Simulation summary

crystal; space group; case; functional; average volume per atom [Å3/atom]
RhPt2Sn; P4/mmm; under uniaxial strain of +1.2% in the [110] direction; PET-OMat-S (machine-learned potential); 16.3
GaAl2N3; I4/mmm; (001)-plane biaxial strain: -2.4%; PET-OMat-S (machine-learned potential); 8.6
BaMgAu2In2; P-3m1; -; HSE06 hybrid DFT; 26.2
Sc2SnGeO7; Cm; -; HSE06 hybrid DFT; 13.4